Q: What does GLLB-SC give for a free-standing 2D crystal of Mo₂SeS₃?
A: The average electron effective mass is 0.50 m₀.

Task: estimate the HSE06 result for a free-standing 2D crystal of WMo₂S₆ (in-plane strain: +2.4%, biaxial).
Answer: theoretical Eg (direct) 1.567 eV

Q: What does GGA-PBEsol give for BaCuGaP2 in I-4m2?
A: The atomic volume is 19.7 Å³/atom.

Q: What does PBE+D3(BJ) give for Al2B4N5P in P3m1?
A: The ΔHf is -0.62 eV/atom.

Q: What does GGA-PBE give for BTaSi₂ in R3m, No. 160 (at a pressure of 8 GPa)?
A: The mean density of states in a window of roughly ±0.2 eV centred on EF is 0.368 states/eV per atom and the ⟨vF⟩ is 5.889 10⁵ m/s.

Task: estimate the GGA-PBE result for Pb₄Sn₃Te₇ in C2/m, No. 12 (ε_[100] = +1%, uniaxial).
Answer: E(ε) − E(0) 0.881 meV/atom and uniaxial stress (+ tensile, − compressive) 0.823 GPa

Q: What does PBE+D3(BJ) give for WMoO₄ in P6̄m2, No. 187?
A: The atomic volume is 11.5 Å³/atom.

Task: estimate the HSE06 result for In₄Se₃S in P3m1, No. 156.
Answer: theoretical band gap 1.30 eV

Task: estimate the PET-OMat-S (machine-learned potential) result for InGaAl2P4 in Cm (-4.5% biaxial strain in the (001) plane, other dimensions held).
Answer: E(ε) − E(0) 53.45 meV/atom and mean in-plane stress σ∥ (positive = tensile) -9.424 GPa

Q: What does LDA give for GaInB2As4 in P4/mmm (remark: doubtful)?
A: The mean density of states in a window of roughly ±0.2 eV centred on EF is 0.495 states/eV per atom.

Q: What does PBE+D3(BJ) give for Cd₂ZnSe₃ in I4̄m2, No. 119 (remark: without LO-TO splitting)?
A: The ω_max(Γ) is 209 cm^-1.

Task: estimate the GGA-PBE result for BiAsO₄ in I4₁/a, No. 88.
Answer: unit cell dimension a 5.159 Å, cell length c 11.87 Å, density 7.316 g/cm3, mean nearest-neighbour distance 1.852 Å, shortest Bi–X distance (X in the first shell) 2.438 Å and maximum first-shell bond length around bismuth 2.538 Å
When BiAsO4 (I41/a) is measured, a = 5.08, c = 11.7 Å (tetragonal) and the density is 7.64 g/cm³ (tetrarooseveltite, scheelite type, from X-ray cell).

Task: estimate the GGA-PBEsol result for K₂TaNbO₆ in P4/mmm, No. 123 (shear strain of +1.5% between the [110] and [001] directions).
Answer: mean nearest-neighbour distance 2.154 Å, shortest Nb–X distance (X in the first shell) 1.992 Å and maximum first-shell bond length around niobium 1.993 Å

Task: estimate the EAM (force field) result for AgCuAl in P3m1, No. 156 (ε_[0001] = -1.2%, uniaxial).
Answer: E(ε) − E(0) 0.997 meV/atom and uniaxial stress (+ tensile, − compressive) -1.724 GPa

Task: estimate the PET-OMat-S+D3(BJ) (machine-learned potential) result for Hf₂ZrS₆ in C2/m, No. 12 (under biaxial strain of -1.5% in the (001) plane).
Answer: E(ε) − E(0) 3.255 meV/atom and mean in-plane stress σ∥ (positive = tensile) -1.680 GPa

Q: What does WC give for a free-standing 2D crystal of CrSBr (-1.2% in-plane uniaxial strain perpendicular to the shortest lattice vector)?
A: The IP is 5.91 eV.